DFT results

crystal, space group, system, theory, remark, result
Pb3S2Se, P21/m, "(010) facet, 9.0 Å thick layer", DFT (r2SCAN), "doubtful: the cells may differ in a second way, such as a distortion that only some of them made, so their differences needn't come from the stated change", average nearest-neighbor distance ⟨dNN⟩ 2.828 Å; minimum nearest-neighbour distance 2.727 Å
YPd3Au4, Immm, "(010) surface, 10.3 Å film", DFT (r2SCAN), -, average nearest-neighbor distance ⟨dNN⟩ 2.837 Å; film thickness t from the outermost nuclear positions 8.494 Å; minimum nearest-neighbour distance 2.786 Å
ErPd2Si2, I4/mmm, "(100) facet, 8.2 Å thick layer", DFT (PBEsol), -, average nearest-neighbor distance ⟨dNN⟩ 2.502 Å; film thickness t from the outermost nuclear positions 6.389 Å; minimum nearest-neighbour distance 2.339 Å
Au2BiCu2Sn, I4mm, "(100) facet, 6.3 Å thick layer", DFT (r2SCAN), -, average nearest-neighbor distance ⟨dNN⟩ 2.651 Å; film thickness t from the outermost nuclear positions 4.626 Å; minimum nearest-neighbour distance 2.551 Å
Ru2Co3Ni2, R3m, "(11-20) surface, 5.1 Å film", DFT (r2SCAN), -, average nearest-neighbor distance ⟨dNN⟩ 2.397 Å; film thickness t from the outermost nuclear positions 3.771 Å; minimum nearest-neighbour distance 2.352 Å
TaNiSi, Pnma, "(100) surface, 12.3 Å film", DFT (r2SCAN), -, average nearest-neighbor distance ⟨dNN⟩ 2.378 Å; film thickness t from the outermost nuclear positions 11.89 Å; minimum nearest-neighbour distance 2.205 Å
CoMoRu4, P-6m2, "(11-20) facet, 5.4 Å thick layer", DFT (r2SCAN), -, average nearest-neighbor distance ⟨dNN⟩ 2.507 Å; film thickness t from the outermost nuclear positions 4.059 Å; minimum nearest-neighbour distance 2.406 Å
Al5LaNi2, Immm, "(010) facet, 10.5 Å thick layer", DFT (r2SCAN), -, average nearest-neighbor distance ⟨dNN⟩ 2.470 Å; film thickness t from the outermost nuclear positions 9.486 Å; minimum nearest-neighbour distance 2.260 Å